Computed values

PET-OMat-S (machine-learned potential) gives orthorhombic CaMgSi(001) surface [Pnma] (8.2 Å film) a surface formation energy of 0.80 J/m2. r2SCAN+D4 gives the (100) surface of ThSiO4 [I41/amd] (10.7 Å film) a surface formation energy of 1.04 J/m2. r2SCAN+D3(BJ) predicts that monoclinic MgIn2(010) surface [C2/m] (6.5 Å film) (remark: doubtful: it includes the strain energy of another functional's geometry) has a surface formation energy of 0.75 J/m2. MACE-MPA-0 (machine-learned potential) predicts that chalcopyrite MgSnAs2(110) surface [I-42d] (8.7 Å film) has a surface formation energy of 0.51 J/m2. SevenNet-l3i5+D3(BJ) (machine-learned potential) gives rhombohedral Ba2PCl(11-20) surface [R-3m] (9.2 Å film) a surface formation energy of 0.63 J/m2. PET-MAD-S 1.6+D3(BJ) (machine-learned potential) gives rhombohedral ordered Ga0.5In0.5N(10-10) surface [R-3m] (3.6 Å film) a surface formation energy of 2.08 J/m2. DFT-PBE predicts that the (110) surface of B2 ScAg [Pm-3m] (12.0 Å film) (remark: doubtful: it includes the strain energy of another functional's geometry) has a surface formation energy of 1.12 J/m2. DFT-PBE predicts that cubic SnS2(001) surface [Fd-3m] (5.2 Å film) (remark: doubtful: it includes the strain energy of another functional's geometry) has a surface formation energy of 0.35 J/m2. DFT-PBE gives the (001) surface of TaNb2 [Fmmm] (21.1 Å film) a surface formation energy of 2.04 J/m2. DFT-PBEsol predicts that rhombohedral InGaS3(11-20) surface [R3c] (6.4 Å film) has a surface formation energy of 0.40 J/m2. DFT-PBEsol gives rhombohedral CrF3(10-10) surface [R-3c] (5.7 Å film) a surface formation energy of 1.12 J/m2. DFT (r2SCAN) gives monoclinic PtCu6(100) surface [C2/m] (8.6 Å film) (remark: doubtful: it includes the strain energy of another functional's geometry) a surface formation energy of 1.60 J/m2. DFT-PBE predicts that trigonal BaSi2(11-20) surface (10.2 Å film) has a surface formation energy of 0.43 J/m2. DFT-PBE predicts that layered hexagonal AlN(10-10) surface (14.3 Å film) has a surface formation energy of 1.85 J/m2. PET-OMAD-S (machine-learned potential) gives the (11-20) surface of YAuGe [P63mc] (6.7 Å film) a surface formation energy of 1.33 J/m2. DFT (LDA) predicts that rhombohedral LiAlPI(11-20) surface [R3m] (4.2 Å film) (remark: doubtful: the cells may differ in a second way, such as a distortion that only some of them made, so their differences needn't come from the stated change) has a surface formation energy of -0.26 J/m2. DFT-PBEsol predicts that Heusler Ni2MnSn(110) surface [Fm-3m] (6.3 Å film) has a surface formation energy of 1.51 J/m2. DFT (LDA) gives α-ZrSi(100) surface (10.4 Å film) (remark: doubtful: it includes the strain energy of another functional's geometry) a surface formation energy of 2.68 J/m2. RPBE gives trigonal ordered In0.5Al0.5YN2(11-20) surface [P3m1] (5.4 Å film) (remark: doubtful: it includes the strain energy of another functional's geometry) a surface formation energy of 0.99 J/m2. MEAM (force field) gives orthorhombic Si3C(100) surface [Pmn21] (10.0 Å film) a surface formation energy of 2.25 J/m2. DFT-PBE gives orthorhombic Ru2CoNi(110) surface [Pmmm] (4.2 Å film) (remark: doubtful: it includes the strain energy of another functional's geometry) a surface formation energy of 2.00 J/m2. DFT-PBE gives hexagonal YSeH(11-20) surface [P-6m2] (3.8 Å film) (remark: doubtful: it includes the strain energy of another functional's geometry) a surface formation energy of 0.78 J/m2. DFT (r2SCAN) gives Ti2AlC MAX phase(11-20) surface (6.1 Å film) (remark: doubtful: it includes the strain energy of another functional's geometry) a surface formation energy of 2.53 J/m2. DFT (LDA) predicts that cubic MnS(001) surface [Fm-3m] (12.4 Å film) (remark: not the ground state) has a surface formation energy of 0.65 J/m2.